Computed values

compound  space group  case  method  remark  result
aqueous complexation of [CrO2(OH)2] by C3H4O4 to produce [CrO2(C3H3O4)(OH)(H2O)]  -  ligand, in any protonation state: malonate  r2SCAN-D4/SMD//B3LYP-D4 with 12 explicit outer waters  not checked against measurements, and ωB97M-V/SMD's mean absolute error on binding constants is 2.5 log units; a species often fell apart among outer waters; a species may have a lower form  log_10 K (25 °C) -6.1
monoclinic ZrO2(-111) hydroxylated to 4.5 bridged OH groups/nm²  -  C atom (bonded to 2 H, O and C) of intact adsorbed SiMe3(OEt), at a coverage of 0.75/nm²  r2SCAN ΔSCF on r2SCAN+rVV10 geometries  not checked against measurements; a bond of the surface opens  core-level C 1s binding-energy shift (relative to C bonded to 2 H, O and C in gaseous SiMe3(OEt)) -0.22 eV; initial-state part of the C 1s shift (relative to C bonded to 2 H, O and C in gaseous SiMe3(OEt)) 0.97 eV; final-state (screening) part of the C 1s shift (relative to C bonded to 2 H, O and C in gaseous SiMe3(OEt)) -1.19 eV
alpha-quartz SiO2  P3221  B on Si's site next to interstitial K, in its lowest form at each charge  HSE06  not checked against measurements  (+/0) level relative to the valence band maximum 1.47 eV
thermal ALD of CoSi2 on Co/Si-terminated CoSi2(110) from Co(tmeda)Cl2, then SiH2I2  -  doses: 10 Pa for 2 s then 100 Pa for 10 s, with 5 s purges, tmeda: tetramethylethylenediamine  a mean-field microkinetic model on r2SCAN+rVV10//rev-vdW-DF2 (worse than guessing on published processes)  this model missed its lab check; growth from the precursor alone may be false; the model has no sink for the precursor's carbon, so any that stays limits growth; some by-products' volatility is assumed; no growth of CoSi2, with solid C favoured; that may be false, as this functional puts deposition too far uphill  net growth per cycle of cobalt at a deposition temperature of 100 °C 0.00 atoms/nm²; net growth per cycle of silicon at a deposition temperature of 100 °C 0.0086 atoms/nm²
SiO2 on InGaZnO4 (both amorphous)  -  O vacancy with added Cl (charge +1; 2.5 Å into the amorphous InGaZnO4 from the interface; nearest its centre are Cl at 0.0 Å, Zn at 2.4 Å and Ga at 2.7 Å) in a stack  PBEsol on HSE06 geometries  atoms' shifts narrowly missed their lab check; one small model of the interface; includes a wider rearrangement of the stack  defect-induced initial-state O 1s binding-energy shift for one atom 3.0 Å from the defect center (higher-valued of 2 site types at that distance) 0.42 eV; defect-induced initial-state O 1s core-level shift for one atom 3.2 Å from the defect center 0.36 eV; average initial-state O 1s BE shift due to the defect for the 2 atoms in the lower-valued of 2 groups 3.3 Å from its center 0.06 eV; defect-induced ΔE_B(O 1s) (initial state, averaged over 2 atoms 3.3 Å from the defect center, higher of 2 distinct values there) 0.41 eV; defect-induced initial-state O 1s core-level shift for one atom 3.4 Å from the defect center 0.21 eV; defect-induced initial-state O 1s core-level shift for one atom 3.5 Å from the defect center 0.07 eV
amorphous In-Ga-Zn-O (In:Ga:Zn = 4:1:1)  -  O atom (bonded to 4 In; 3.19 Å from the defect) at interstitial H (charge +1; as a hydroxyl; nearest metals In at 2.7 Å, Zn at 2.7 Å, Zn at 2.8 Å, In at 2.8 Å and In at 2.9 Å)  HSE06 on r2SCAN geometries  such values missed their lab check; a learned potential made the glass  NQCC C_Q for ¹⁷O -3.15 MHz
HfZrO4  Pc  Cr on Hf's site, polar orthorhombic phase, Hf and Zr in alternate (001) planes, charge -1, spin 3/2, about C1 symmetry, nucleus: O with 1 Cr at 2.00 Å, 1 Hf at 2.03 Å and 1 Zr at 2.15 Å, 2.0 Å from the atom with the most spin  DD-PBE0 on HSE06 geometries  -  a_iso(¹⁷O) 2.73 MHz; ¹⁷O anisotropic HFCC A_aniso (A∥ = A_iso + 2A_aniso) 1.42 MHz; Voronoi atomic spin population ρ 0.012 electrons
amorphous In-Ga-Zn-O (In:Ga:Zn = 5:1:3)  -  O atom (neighbours Zn at 1.93 Å (which has 4 O), Zn at 1.97 Å (4 O), Zn at 1.98 Å (4 O), In at 2.40 Å (5 O); 3.06 Å from the defect) at an O vacancy (charge 0; the missing O was bonded to 3 In and 1 Zn; nearest metals Zn at 1.7 Å, In at 2.0 Å, In at 2.2 Å, In at 2.8 Å and Zn at 3.0 Å), convolved with a 1 eV broadening function, energies calibrated on the observed peak of ZnO  r2SCAN with a full core hole  not checked against measurements; a learned potential made the glass; it may ionize in a larger cell  O K-edge absorption cross section at the 1st of 4 peaks 0.86 Mb; O K-edge absorption cross section at the 2nd of 4 peaks 0.76 Mb; σ_abs at the 3rd of 4 O K-edge peaks 0.61 Mb; O K-edge NEXAFS peak height (absolute cross section, 4th of 4 peaks) 0.40 Mb
gas-phase ion-pair formation e⁻ + SiMe3(iBu) → SiMe2(iBu)⁺ + CH3⁻ + e⁻  -  -  CCSD(T)//ωB97X-D3(BJ)  not checked against measurements  minimum energy thermochemically required for the reaction at 0 K 9.86 eV
pre-reaction complex of the gas-phase protolysis W(OH)2Cl4 + H2O → W(OH)3Cl3 + HCl  -  S = 0  ωB97X-D3(BJ)  -  hydrogen–chlorine distance for the bond that the reaction forms 2.61 angstrom; Mayer bond order of the H–Cl bond formed in the reaction 0.04
gas-phase silylation Cu(hfac)(cod) + SiH4 → Cu(SiH3)(cod) + Hhfac  -  Hhfac: hexafluoroacetylacetone (enol), cod: 1,5-cyclooctadiene, hfac: hexafluoroacetylacetonate  ωB97X-D3(BJ)  -  length of the reacting Cu–O bond in the first reactant 1.99 angstrom; Cu–O Mayer bond order in the first reactant (reacting bond) 0.80; Hirshfeld stockholder charge of the first reactant's copper atom 0.42 e; separation between the H and Si atoms of the second reactant's reacting bond 1.48 angstrom; Mayer bond index for the H-Si bond that reacts in the second reactant 0.96
Cu at the Σ9 (114)[1-10] symmetric tilt grain boundary in fcc Ir  -  substituting on the most compressed Ir site, one solute atom per 1.25 nm²  r2SCAN  this method missed its lab check  energy of the segregated solute minus that of the solute on a substitutional site in bulk Ir -0.08 eV